DFT results

According to r²SCAN, mercury at the indium position (HgIn) (site 3 of 8) in trigonal ordered InP0.375As0.625 [P3m1, #156] (1/24 substitution) (remark: doubtful) has a total spin moment ms of the cell of 0.453 μB and a maximum atom-resolved spin moment of 0.041 μB. At the HSE12s level, the (100) surface of orthorhombic BeZnS2 [Pmn21, #31] (slab thickness = 10.8 Å) (remark: doubtful: it includes the strain energy of another functional's geometry) shows an E_surf of 0.5 J m-2. According to HSE06, a neutral Ru vacancy in Li4RuH6 [R-3c] (44-atom cell, from the pure elements) (remark: doubtful: it includes the strain energy of another functional's geometry) has an energy of formation of 8.1 eV. According to vdW-DF2, a (11-20)-oriented film of Mg2Pd3Sb (ca. 9 Å thick, in the ordered crystal's own setting) has a density of states within about 0.2 eV of the Fermi energy of 0.358 states/eV per atom. At the SCAN level, P substituting for Ge (next to 1 Ge and 3 Sn) in Sn5Ge7 [P3] (1 in 21) (remark: doubtful: it includes the strain energy of another functional's geometry) shows a substitutional energy of 0.1 eV. At the HSE06 level, the (001) surface of perovskite InCrO3 (slab thickness = 5.2 Å) (remark: not the ground state) shows an E_surf of 1.6 J m-2. According to LDA, the (010) surface of monoclinic CoAl2Si2 [C2/m, #12] (slab thickness = 7.3 Å) has a workfunction of 4.9 eV. According to r²SCAN, the (110) surface of tetragonal ScTiCo2 [P4/mmm, #123] (slab thickness = 6.3 Å) (remark: doubtful) has an average nearest-neighbor distance ⟨dNN⟩ of 2.532 Å, a film thickness t from the outermost nuclear positions of 4.644 Å and a shortest interatomic contact of 2.437 Å. At the BEEF-vdW level, aluminum at the tin position (AlSn) in tetragonal Ag2CuSnS4 [I-4, #82] (1/4 substitution) shows a density of states within about 0.4 eV of the Fermi energy of 0.642 states/eV per atom. According to r2SCAN+rVV10, orthorhombic ordered GaP0.4As0.2Sb0.4 [Imm2, #44] has a harmonic mean of the directional hole effective masses of 0.126 mₑ. At the r²SCAN level, the neutral zirconium vacancy (VZr) (site 1 of 3) in monoclinic Zr3Nb4N7 [Cm, #8] (42-atom supercell, referenced to the pure elements) shows an energy of formation of 2.1 eV. According to GGA-PBEsol, monoclinic SrZrPdTe3 [P21/m, #11] has a lowest ω_opt(Γ) (< 0 if imaginary) of 42.96 cm-1. At the HSE06 level, the neutral boron interstitial (B_i) in monoclinic LaFeSi2 [P21/m, #11] (32-atom supercell, referenced to the pure elements) (remark: doubtful: it includes the strain energy of another functional's geometry) shows an energy of formation of 1.6 eV. At the GGA-PBEsol level, silicon at the arsenic position (SiAs) (site 2 of 4) in trigonal Al3B3As4Sb2 [P3m1, #156] (1/12 substitution) shows a substitutional energy of 0.0 eV. At the PBEsol+DMFT level, the (11-20) surface of rhombohedral Sr2PtNiO6 [R-3, #148] (slab thickness = 8.3 Å) shows a largest lasting magnetic moment of any d shell in the paramagnetic regime of 0.793 μB and a max. d-shell μ_inst of 1.380 μB. According to PET-OMAD-S (machine-learned potential), phosphorus at the selenium position (PSe) (next to 3 Cu and 1 Ti) in tetragonal TiCu6GeSe8 [I-4m2, #119] (1/16 substitution) has a substitutional energy of 1.1 eV. At the GGA-PBEsol level, orthorhombic Ca5Sn2Sb [Fmmm, #69] shows a density of states within about 0.4 eV of the Fermi energy of 0.343 states/eV per atom. At the GGA-PBEsol level, tetragonal Cs2HgSnTe4 [I-42m, #121] shows a single-crystal elastic constant C13 of 7.64 GPa, a single-crystal elastic constant C33 of 41.62 GPa, a single-crystal elastic constant C44 of 5.56 GPa, a polycrystalline Poisson's ratio ν (Hill average) of 0.300, an isotropic aggregate VP of 2.096 km/s and a transverse elastic wave velocity in the polycrystal of 1.120 km/s. According to HSE06, the (10-11) surface of Y2Se3 [R-3c] (8.8 Å film) has an average nearest-neighbor distance ⟨dNN⟩ of 2.807 Å, a film thickness t from the outermost nuclear positions of 6.212 Å and a shortest interatomic contact of 2.758 Å. At the r²SCAN level, the (100) surface of monoclinic Sr2Ag2In [C2/c, #15] (slab thickness = 20.5 Å) shows a density of states within about 0.2 eV of the Fermi energy of 0.554 states/eV per atom. At the HSE06 level, phosphorus at the sulfur position (PS) in tetragonal ordered Mg0.25Hg0.25Zn0.5S [I-42m, #121] (1/16 substitution) shows a substitutional energy of 2.8 eV. At the LDA level, orthorhombic ScSe5 [Cmcm, #63] shows a density of states within about 0.4 eV of the Fermi energy of 0.408 states/eV per atom. According to GGA-PBEsol, the (110) surface of tetragonal Mn4CuAl5 [P4/mmm, #123] (slab thickness = 7.8 Å) has a workfunction of 4.6 eV. At the r2SCAN+rVV10 level, YAl [Pm-3m] shows a theoretical Eg of 0.0 eV.